When an isolated pair of neutral Tc and Tl atoms (lowest electronic state found, relative to the separate atoms) is calculated with scalar-relativistic LDA (remark: not checked against measurements), the interaction potential at an internuclear distance of 0.9 Å is 448.2 eV and the interaction potential at an internuclear distance of 1 Å is 280.0 eV.

We ran r2SCAN meta-GGA on 1/3[$\bar{1}$2$\bar{1}$0](10$\bar{1}$0) slip in Os (P6$_3$/mmc) (under 2% compressive biaxial strain in the plane) (remark: not checked against measurements) and found that its unstable stacking fault energy γ$_{usf}$ with relaxation only normal to the slip plane is 1373 mJ/m², its fractional slip displacement at the energy maximum, relaxed only along the plane normal is 0.38 and its theoretical shear strength from the maximum slope of the γ-surface slip path, with relaxation only perpendicular to the slip plane is 22.30 GPa.

When a Si atom (bonded to 2 H, and to 3 Cu of the surface) of intact adsorbed Si3H8 on bare Cu(111) (coverage 1.14 per nm²) is calculated with r2SCAN ΔSCF on r2SCAN+rVV10 geometries (remark: not checked against measurements; partly dissociated, with a bond stretched by over 18%), the core-level Si 2p3/2 binding-energy shift (relative to Si bonded to 2 H and 2 Si in gaseous Si3H8, after adding the adsorbate-free surface's work function) is -1.64 eV, the initial-state part of the Si 2p3/2 shift (relative to Si bonded to 2 H and 2 Si in gaseous Si3H8, after adding the adsorbate-free surface's work function) is 1.41 eV and the final-state (screening) part of the Si 2p3/2 shift (relative to Si bonded to 2 H and 2 Si in gaseous Si3H8, after adding the adsorbate-free surface's work function) is -3.05 eV.

We ran r2SCAN+rVV10 on the reaction Si-O + NH3 → Si-NH2 + H-O of one molecule with one Si-O bond in phosphosilicate glass with one P to eight Si (modelled as Si32P4O74) (at one 1.6 Å bond picked as typical, with the attacked Si bonded to 4 O, and the leaving O to 2 Si at an angle of 161° to the bond, in the product) (remark: the glass is a bond-switching model; other bonds change too; the attacked bond doesn't fully break) and found that its distance between the attacked Si and the leaving O is 1.86 angstrom, its Si(attacked)–N(molecule) distance is 1.88 angstrom, its distance between the N of the molecule and the transferred H is 3.20 angstrom and its O···H distance (leaving atom to transferred atom) is 0.98 angstrom.